YHf5N6 (C2/m), neutral Hf vacancy (site 2 of 3), 36-atom cell, from the pure elements
functional: PBEsol
remark: doubtful
E_f: 2.40 eV

Al3In3P4Sb2 (P1, #1), neutral In on the Sb site (In_Sb) (next to 1 Al and 3 In), 24-atom cell, from the pure elements
functional: HSE06
remark: doubtful: it includes the strain energy of another functional's geometry
E_f: 1.93 eV

BaCuSr2 (R3m, #160), neutral Sr on the Ba site (Sr_Ba), 28-atom cell, from the pure elements
functional: PET-MAD-S 1.6 (machine-learned potential)
E_f: -0.02 eV

MoSSe3W (P21/m, #11), neutral S on the W site (S_W), 24-atom cell, from the pure elements
functional: LDA
remark: doubtful: it includes the strain energy of another functional's geometry
E_f: 4.69 eV

La5Pb3Se (P63/mcm, #193), neutral missing Pb atom (V_Pb), 36-atom cell, from the pure elements
functional: HSE06
remark: doubtful: it includes the strain energy of another functional's geometry
E_f: 3.30 eV

Ca3STe2 (P63/mmc, #194), neutral Te on the S site (Te_S), 36-atom cell, from the pure elements
functional: r2SCAN+D3(BJ)+SOC
remark: doubtful: it includes the strain energy of another functional's geometry
E_f: 0.80 eV

H3NaO2 (Pbca, #61), neutral missing Na atom (V_Na), 48-atom cell, from the pure elements
functional: SevenNet-l3i5+D3(BJ) (machine-learned potential)
E_f: 3.91 eV

AsIn6P2Sb3 (Pmm2, #25), neutral In interstitial (In_i), 24-atom cell, from the pure elements
functional: HSE06
remark: doubtful: it includes the strain energy of another functional's geometry
E_f: 2.22 eV

Y2Sc3In3N8 (P-4m2), neutral Y-on-In antisite (site 1 of 3), 32-atom cell, from the pure elements
functional: r2SCAN+D3(BJ)-ATM
E_f: -4.23 eV

PdRuV6 (Pm-3, #200), neutral missing Ru atom (Va_Ru), 32-atom cell, from the pure elements
functional: PET-OMat-S (machine-learned potential)
E_f: 3.57 eV

CuIn3La3Pd2 (P31m, #157), neutral Cu on the In site (Cu_In), 27-atom cell, from the pure elements
functional: PET-OMAD-S (machine-learned potential)
E_f: 1.12 eV

AlN2Ti (I-42d, #122), neutral Ti on the Al site (Ti_Al), 32-atom cell, from the pure elements
functional: WC
remark: doubtful: it includes the strain energy of another functional's geometry
E_f: -0.98 eV

Bi2Ge2STe4 (R3m, #160), neutral S on the Te site (S_Te) (next to 3 Bi), 36-atom cell, from the pure elements
functional: r2SCAN
remark: doubtful: it includes the strain energy of another functional's geometry
E_f: -0.18 eV

AlGaSb2 (P-4m2, #115), neutral missing Sb atom (V_Sb) (next to 4 Ga), 48-atom cell, from the pure elements
functional: PBEsol
E_f: 2.94 eV

Mo2S8WZr (P3m1, #156), neutral missing Mo atom (V_Mo) (site 1 of 2), 36-atom cell, from the pure elements
functional: rVV10
remark: doubtful: the cells may differ in a second way, such as a distortion that only some of them made, so their differences needn't come from the stated change
E_f: 5.21 eV

barium aluminum tantalate (Fm-3m, #225), neutral Ta on the Al site (Ta_Al), 40-atom cell, from the pure elements
functional: MACE-MPA-0 (machine-learned potential)
E_f: 1.39 eV